DFT results

Task: estimate the SCAN result for RuCo2NiSi8 [P2/m] (+1% biaxial strain in the (001) plane) (remark: doubtful: the average over energy may be far from the value at the Fermi level itself, and can even change the other way).
Answer: density of states within about 0.4 eV of the Fermi level 0.317 states/eV per atom

Q: What does r2SCAN meta-GGA give for monoclinic Nb<sub>2</sub>TiVSe<sub>8</sub> [C2/m] (-0.75% isotropic strain within the (001) plane)?
A: The density of states within about 0.4 eV of the Fermi level is 0.439 states/eV per atom, the spin polarisation near the Fermi level is 50.76 % and the largest spin moment on one atom is 1.809 μB.

Task: estimate the DFT (PBEsol) result for orthorhombic IrPtCu<sub>9</sub>Al [Imm2].
Answer: density of states within about 0.4 eV of the Fermi level 0.384 states/eV per atom

Task: estimate the revPBE result for VFe6Co5 [Cmmm] (+6.75% shear strain between [100] and [010]) (remark: doubtful).
Answer: density of states within about 0.4 eV of the Fermi level 0.772 states/eV per atom, spin polarisation near the Fermi level -43.31 % and largest spin moment on one atom 2.825 μB

Task: estimate the DFT (PBEsol) result for cubic LaRu<sub>4</sub>P<sub>12</sub> [Im-3] (-1% isotropic strain within the (001) plane).
Answer: density of states within about 0.4 eV of the Fermi level 0.168 states/eV per atom, energy relative to the unstrained cell 3.514 meV/atom and mean in-plane stress, positive in tension -3.615 GPa

Q: What does DFT (PBEsol) give for Bi [P63/mmc]?
A: The density of states within about 0.4 eV of the Fermi level is 0.646 states/eV per atom.

Task: estimate the DFT-LDA result for orthorhombic Zr<sub>3</sub>NbO<sub>8</sub> [Pmmm] (remark: doubtful).
Answer: density of states within about 0.4 eV of the Fermi level 0.327 states/eV per atom

Q: What does DFT-LDA give for orthorhombic ordered Zr<sub>0.25</sub>Hf<sub>0.75</sub>Si<sub>2</sub> [C222]?
A: The density of states within about 0.4 eV of the Fermi level is 0.320 states/eV per atom.

Q: What does rev-vdW-DF2 give for trigonal Si<sub>6</sub>C<sub>5</sub>Ge [P3m1] (at 4.5 GPa)?
A: The density of states within about 0.4 eV of the Fermi level is 0.139 states/eV per atom.

Q: What does DFT (PBEsol) give for hexagonal HfTaAlC [P6<sub>3</sub>mc]?
A: The density of states within about 0.4 eV of the Fermi level is 0.289 states/eV per atom.

Q: What does DFT-LDA give for orthorhombic WSn<sub>3</sub>S<sub>8</sub> [Imm2] (cell parameters taken from WMo<sub>3</sub>S<sub>8</sub>)?
A: The density of states within about 0.4 eV of the Fermi level is 0.272 states/eV per atom.

Task: estimate the DFT (PBEsol) result for cubic cobalt metal [Fm-3m] (spin-paired calculation).
Answer: density of states within about 0.4 eV of the Fermi level 2.163 states/eV per atom

Task: estimate the DFT (PBEsol) result for hexagonal zirconium mononitride [P-6m2].
Answer: density of states within about 0.4 eV of the Fermi level 0.596 states/eV per atom and energy relative to the NiAs type structure 29.02 meV/atom

Q: What does GFN1-xTB (tight binding) give for WMo2ReS8 [Imm2] ((010) plane strained biaxially by +0.8%) (remark: doubtful: it relaxed to a cell whose proportions differ from the given one's by over 8%)?
A: The density of states within about 0.4 eV of the Fermi level is 0.238 states/eV per atom, the energy relative to the unstrained cell is 1.198 meV/atom and the mean in-plane stress, positive in tension is 1.424 GPa.

Task: estimate the DFT-LDA result for rhombohedral As<sub>8</sub>Te<sub>9</sub> [R-3m].
Answer: density of states within about 0.4 eV of the Fermi level 0.180 states/eV per atom

Task: estimate the DFT (PBEsol) result for rhombohedral RuCoNi<sub>2</sub>Si<sub>8</sub> [R3m] (at 6 GPa).
Answer: density of states within about 0.4 eV of the Fermi level 0.257 states/eV per atom